clean Si(001)-(2×1) surface, band of the antisymmetric Si-Cl stretch of Cl bonded to Si (2 modes per cell) at the reacting site after the step SiHCl3(g) → SiCl3* + H* (at the two atoms of one dimer (bare Si and bare Si)), 2.4 nm² surface cell / rev-vdW-DF2 (remark: not checked against measurements; the product may have lower forms) / IR intensity per cell with the field normal to the surface 47 km/mol